PBE0-D3(BJ)//ωB97X-D3(BJ) gives gaseous W(CO)4(py) (name: tetracarbonyl(pyridine)tungsten) (remark: not checked against measurements) a first vertical ionization energy of 7.25 eV, an adiabatic IE of 7.07 eV, a vertical electron affinity (VEA) of 1.40 eV, an EA_ad of 1.69 eV and a negative-ion vertical detachment energy of 1.93 eV. PBE0-D3(BJ)//ωB97X-D3(BJ) predicts that gaseous TaCl4(Me-amd) (name: tetrachloro(N,N'-dimethylacetamidinato)tantalum) (remark: not checked against measurements) has a first vertical ionization energy of 8.62 eV, an adiabatic IE of 8.10 eV, a vertical electron affinity (VEA) of 1.63 eV, an EA_ad of 1.84 eV and a negative-ion vertical detachment energy of 2.07 eV.